Task: estimate the LDA result for rock salt zirconium monoboride.
Answer: density of states within about 0.2 eV of the Fermi level 0.566 states/eV per atom and mean Fermi velocity 6.551 10⁵ m/s